Computed values

At the HSEsol level, Ti5Ta5Si6 (Amm2) shows an electronic DOS in a window of about ±0.4 eV centered on the Fermi energy of 0.513 states/eV per atom.
At the optB88-vdW level, an antimony dopant on a tantalum site (Sb_Ta) (next to 13 Ta and 1 Te) in a sheet of Ta5Te2 (substituted fraction x = 1/20) shows an electronic DOS in a window of about ±0.4 eV centered on the Fermi energy of 0.632 states/eV per atom.
At the DFT (PBEsol) level, a bismuth dopant on an indium site (Bi_In) in Sc3InS (R-3m, #166) (substituted fraction x = 1/7) shows an electronic DOS in a window of about ±0.4 eV centered on the Fermi energy of 0.744 states/eV per atom.
At the DFT (r2SCAN) level, an aluminum dopant on a nickel site (Al_Ni) (next to 5 Ge, 3 Ni, 1 Pd and 1 Si) in Pd4Ni4Ge5Si3 (Pm, #6) (substituted fraction x = 1/8) shows an electronic DOS in a window of about ±0.4 eV centered on the Fermi energy of 0.307 states/eV per atom.
At the r²SCAN+SOC level, Cu3AuLi16 (I4/m, #87) shows an electronic DOS in a window of about ±0.4 eV centered on the Fermi energy of 0.350 states/eV per atom and a formation energy referenced to the I4/m phases of AuLi4 and CuLi4 of 0.295 meV/atom.
At the DFT-LDA level, Ta10CoIr (C2/m) shows an electronic DOS in a window of about ±0.4 eV centered on the Fermi energy of 0.789 states/eV per atom, a spin polarization near EF of 1.05 % and a largest on-site spin moment of 0.359 Bohr magnetons.
According to hybrid DFT (HSE06), a gold dopant on an iron site (Au_Fe) in Fe4PtPd (F-43m, #216) (substituted fraction x = 1/16) has an electronic DOS in a window of about ±0.4 eV centered on the Fermi energy of 0.383 states/eV per atom, a spin polarization near EF of -40.43 %, a M_tot per cell of 47.38 Bohr magnetons and a largest on-site spin moment of 3.249 Bohr magnetons.
At the DFT (r2SCAN) level, neutral silver on the bismuth site (Ag_Bi) (site 2 of 2) in PtAgBi2O6 (R3, #146) (supercell of 30 atoms) (remark: doubtful: the average over energy may be far from the value at the Fermi level itself, and can even change the other way) shows an electronic DOS in a window of about ±0.4 eV centered on the Fermi energy of 0.301 states/eV per atom.
At the DFT (PBEsol) level, Hf2TiVO8 (Imm2, #44) shows an electronic DOS in a window of about ±0.4 eV centered on the Fermi energy of 0.297 states/eV per atom, a spin polarization near EF of 96.38 % and a largest on-site spin moment of 0.911 Bohr magnetons.
According to hybrid DFT (HSE06), a neutral In-on-Sb antisite (site 3 of 3) in In3AlAsSb3 (P3m1) (32-atom cell) has an electronic DOS in a window of about ±0.4 eV centered on the Fermi energy of 0.111 states/eV per atom.
At the hybrid DFT (HSE06) level, ordered Sr0.5Ca0.5Bi3 (P4/mmm, #123) shows an electronic DOS in a window of about ±0.4 eV centered on the Fermi energy of 0.467 states/eV per atom.
At the r²SCAN+D3(BJ) level, a neutral tin monovacancy (V_Sn) in In3Sn (P4/mmm, #123) (supercell of 32 atoms) (remark: doubtful) shows an electronic DOS in a window of about ±0.4 eV centered on the Fermi energy of 0.460 states/eV per atom.